crystal; symmetry; system; method; remark; result
GeSi11; Pmm2; +1% [010] uniaxial strain; GW (G0W0@PBE); -; calculated smallest direct gap 0.979 eV
TiSiO4; C2; +1% (001) biaxial strain; DFT (PBEsol); -; "lattice constant a 5.654 Å; lattice constant b 9.793 Å; lattice constant c 8.992 Å; density 1.867 g/cm³; mean distance to the nearest neighbour 1.670 Å; shortest distance from Ti to its first shell of neighbours 1.800 Å"
MgB2SnO6; R-3; -; DFT (PBE); -; calculated band gap 3.59 eV
InAlSb2; P-4m2; -2.25% (001) biaxial strain; TPSS; -; "energy relative to the unstrained cell 7.725 meV/atom; mean in-plane stress, positive in tension -1.639 GPa"
BaSrZnAs2; P3m1; -; r2SCAN meta-GGA; doubtful; density of states within about 0.2 eV of the Fermi level 0.096 states/eV per atom
ZnSnO3; R3c; +0.75% uniaxial strain along [0001]; rigid-ion Morse (force field); -; volume 11.1 Å³ per atom
Li2ZrF6; P-31m; -; DFT (PBEsol); -; "mean electronic relative permittivity 2.344; long-wavelength refractive index (mean over directions) 1.531; birefringence (extraordinary less ordinary index) 0.012"
BaSrZr2O6; Pmm2; -; MACE-MPA-0 (machine-learned potential); without LO-TO splitting; highest zone-center phonon frequency 746 cm⁻¹